DFT results

LDA gives an atomically thin sheet of MoSeTe (R3m, No. 160) (2 layers) a cleavage energy E_cl of 0.29 J m⁻².

r2SCAN+D3(BJ) gives a sheet of BiTeCl (P63mc) (1 layer) a cleavage energy E_cl of 0.26 J m⁻².

PBE+D3(BJ) gives an atomically thin sheet of Ga2SeS (R3m, No. 160) (2 layers) a cleavage energy E_cl of 0.30 J m⁻².

PET-OMat-S+D3(BJ) (machine-learned potential) predicts that a sheet of MoSSe (P3m1) (1 layer) has a cleavage energy E_cl of 0.53 J m⁻².